Computed values

hybrid DFT (HSE06) run on near-interfacial V_O defect with one N atom added, a-Al₂O₃ on a-InGaZnO₄, 1.4 Å from interface 2 on the amorphous Al₂O₃ side (remark: one site in one model; a metastable level; the glass itself may hold the carrier; this method missed its lab check) finished: ε(+1/0) − E_VBM, a-InGaZnO₄ = 0.82 eV